clean (100)-oriented TiN surface, reaction [C4H9S]* + RuCpEt(CO)2 → [C4H9S]Ru(C5H5)Et(CO)* + CO (RuCpEt(CO)2 = dicarbonyl(cyclopentadienyl)(ethyl)ruthenium) at a full inhibitor layer of butanethiol (bound by BuSH → C4H9S* + ½ H2; 5.6 per nm²), less one molecule per cell,, 1.78 nm² surface unit cell by optB88-vdW//r²SCAN+rVV10 (remark: not checked against measurements; a higher saddle may lie on the way; from a constrained structure, not a true saddle; the reference layer relaxed to a lower form) → transition-state energy relative to the separated reactants 2.65 eV